Compound  Case  Functional  Remark  min. d(W–Ti), adsorbate W to surface Ti [Å]  min. d(Cl–Ti), adsorbate Cl to surface Ti [Å]  Largest Δr(W–Cl) upon adsorption [Å]
WCl5/Ti(0001), clean surface  adsorbed without dissociation, 0.84/nm²  r2SCAN+rVV10  the slab's magnetism is unchecked; the slab's magnetism is probably much exaggerated; at best metastable, as a reacted form is lower in r2SCAN+rVV10  2.54  2.45  0.350